First-principles data

HSE06 + SOC run on LaCuOTe (space group P4/nmm), valence-band holes finished: thermoelectric power at room temperature and a carrier density of 1e+18 cm⁻³ = 423 μV/K, thermoelectric power at room temperature and a carrier density of 1e+19 cm⁻³ = 234 μV/K, thermoelectric power at room temperature and a carrier density of 1e+20 cm⁻³ = 95 μV/K, thermoelectric power at room temperature and a carrier density of 1e+21 cm⁻³ = 34 μV/K
HSE06 + SOC run on Cu2SiO3 (space group Imm2), electrons finished: thermoelectric power at room temperature and a carrier density of 1e+18 cm⁻³ = -424 μV/K, thermoelectric power at room temperature and a carrier density of 1e+19 cm⁻³ = -232 μV/K, thermoelectric power at room temperature and a carrier density of 1e+20 cm⁻³ = -78 μV/K
HSE06 + SOC run on InNb3O9 (space group P21), electrons in the conduction band finished: thermoelectric power at room temperature and a carrier density of 1e+18 cm⁻³ = -513 μV/K, thermoelectric power at room temperature and a carrier density of 1e+19 cm⁻³ = -317 μV/K, thermoelectric power at room temperature and a carrier density of 1e+20 cm⁻³ = -140 μV/K, thermoelectric power at room temperature and a carrier density of 1e+21 cm⁻³ = -43 μV/K
HSE06 + SOC run on CsAuSe3 (space group C2/c), valence-band holes finished: thermoelectric power at room temperature and a carrier density of 1e+18 cm⁻³ = 506 μV/K, thermoelectric power at room temperature and a carrier density of 1e+19 cm⁻³ = 311 μV/K, thermoelectric power at room temperature and a carrier density of 1e+20 cm⁻³ = 137 μV/K, thermoelectric power at room temperature and a carrier density of 1e+21 cm⁻³ = 65 μV/K
HSE06 + SOC run on CaMg3O4 (space group Pmmm), electrons in the conduction band finished: thermoelectric power at room temperature and a carrier density of 1e+18 cm⁻³ = -359 μV/K, thermoelectric power at room temperature and a carrier density of 1e+19 cm⁻³ = -174 μV/K, thermoelectric power at room temperature and a carrier density of 1e+20 cm⁻³ = -50 μV/K
HSE06 + SOC run on BaAu2F8 (space group I-4), electrons (remark: The electrons are so heavy that they may hop rather than move in bands, which the calculation assumes) finished: thermoelectric power at room temperature and a carrier density of 1e+18 cm⁻³ = -750 μV/K, thermoelectric power at room temperature and a carrier density of 1e+19 cm⁻³ = -552 μV/K, thermoelectric power at room temperature and a carrier density of 1e+20 cm⁻³ = -354 μV/K, thermoelectric power at room temperature and a carrier density of 1e+21 cm⁻³ = -157 μV/K
HSE06 + SOC run on C16H14K2N6O5 (space group C2), valence-band holes (remark: The holes are so heavy that they may hop rather than move in bands, which the calculation assumes) finished: thermoelectric power at room temperature and a carrier density of 1e+18 cm⁻³ = 714 μV/K, thermoelectric power at room temperature and a carrier density of 1e+19 cm⁻³ = 516 μV/K, thermoelectric power at room temperature and a carrier density of 1e+20 cm⁻³ = 317 μV/K, thermoelectric power at room temperature and a carrier density of 1e+21 cm⁻³ = 119 μV/K
r2SCAN + SOC run on LiHSO4 (space group P21/c), valence-band holes (remark: The holes are so heavy that they may hop rather than move in bands, which the calculation assumes) finished: thermoelectric power at room temperature and a carrier density of 1e+18 cm⁻³ = 810 μV/K, thermoelectric power at room temperature and a carrier density of 1e+19 cm⁻³ = 612 μV/K, thermoelectric power at room temperature and a carrier density of 1e+20 cm⁻³ = 414 μV/K, thermoelectric power at room temperature and a carrier density of 1e+21 cm⁻³ = 215 μV/K
HSE06 + SOC run on BaMo4O8(PO4)2 (space group I-42m), electrons in the conduction band (remark: The electrons are so heavy that they may hop rather than move in bands, which the calculation assumes) finished: thermoelectric power at room temperature and a carrier density of 1e+18 cm⁻³ = -799 μV/K, thermoelectric power at room temperature and a carrier density of 1e+19 cm⁻³ = -601 μV/K, thermoelectric power at room temperature and a carrier density of 1e+20 cm⁻³ = -402 μV/K, thermoelectric power at room temperature and a carrier density of 1e+21 cm⁻³ = -199 μV/K
r2SCAN + SOC run on Al2SeO6 (space group Pnnm), electrons in the conduction band finished: thermoelectric power at room temperature and a carrier density of 1e+18 cm⁻³ = -451 μV/K, thermoelectric power at room temperature and a carrier density of 1e+19 cm⁻³ = -257 μV/K, thermoelectric power at room temperature and a carrier density of 1e+20 cm⁻³ = -97 μV/K, thermoelectric power at room temperature and a carrier density of 1e+21 cm⁻³ = -80 μV/K
r2SCAN + SOC run on γ-BaAlF5, electrons in the conduction band finished: thermoelectric power at room temperature and a carrier density of 1e+18 cm⁻³ = -407 μV/K, thermoelectric power at room temperature and a carrier density of 1e+19 cm⁻³ = -216 μV/K, thermoelectric power at room temperature and a carrier density of 1e+20 cm⁻³ = -70 μV/K
r2SCAN + SOC run on KAlH4P4O14 (space group P-1), electrons in the conduction band finished: thermoelectric power at room temperature and a carrier density of 1e+18 cm⁻³ = -410 μV/K, thermoelectric power at room temperature and a carrier density of 1e+19 cm⁻³ = -219 μV/K, thermoelectric power at room temperature and a carrier density of 1e+20 cm⁻³ = -71 μV/K
r2SCAN + SOC run on beta-BiB3O6, valence-band holes finished: thermoelectric power at room temperature and a carrier density of 1e+18 cm⁻³ = 614 μV/K, thermoelectric power at room temperature and a carrier density of 1e+19 cm⁻³ = 416 μV/K, thermoelectric power at room temperature and a carrier density of 1e+20 cm⁻³ = 219 μV/K, thermoelectric power at room temperature and a carrier density of 1e+21 cm⁻³ = 49 μV/K
HSE06 + SOC run on BaZrO3 (space group R-3c), valence-band holes finished: thermoelectric power at room temperature and a carrier density of 1e+18 cm⁻³ = 741 μV/K, thermoelectric power at room temperature and a carrier density of 1e+19 cm⁻³ = 543 μV/K, thermoelectric power at room temperature and a carrier density of 1e+20 cm⁻³ = 346 μV/K, thermoelectric power at room temperature and a carrier density of 1e+21 cm⁻³ = 158 μV/K
hybrid DFT (HSE06) run on RbSmO2 (space group R-3m), holes finished: thermoelectric power at room temperature and a carrier density of 1e+18 cm⁻³ = 782 μV/K, thermoelectric power at room temperature and a carrier density of 1e+19 cm⁻³ = 584 μV/K, thermoelectric power at room temperature and a carrier density of 1e+20 cm⁻³ = 387 μV/K, thermoelectric power at room temperature and a carrier density of 1e+21 cm⁻³ = 201 μV/K
r2SCAN + SOC run on Sr3Sc4O9 (space group R3), valence-band holes (remark: The holes are so heavy that they may hop rather than move in bands, which the calculation assumes) finished: thermoelectric power at room temperature and a carrier density of 1e+18 cm⁻³ = 762 μV/K, thermoelectric power at room temperature and a carrier density of 1e+19 cm⁻³ = 564 μV/K, thermoelectric power at room temperature and a carrier density of 1e+20 cm⁻³ = 370 μV/K, thermoelectric power at room temperature and a carrier density of 1e+21 cm⁻³ = 191 μV/K